Computed values

Q: What does r2SCAN ΔSCF give for a Ti atom (bonded to 5 O at 1.87 to 2.16 Å and 1 N at 2.04 Å; 3.2 Å from the defect's centre; 2.0 Å into the amorphous HfO2 from the electrode's outer plane) at Al on N's site (0.7 Å outside the electrode's outer plane) in a stack of TiN(001)/a-HfO2/TiN(001) stack with 5.2 extra O atoms per nm² (remark: atoms' shifts narrowly missed their lab check; one small model of the interface; the stack has a lower, rebuilt form; includes a wider rearrangement of the stack; atoms move off their sites; a final state screened by an electron from the metal, up to 1 eV under the poorly screened one)?
A: The core-level Ti 2p binding-energy shift (relative to the same atom without the defect) is 0.14 eV.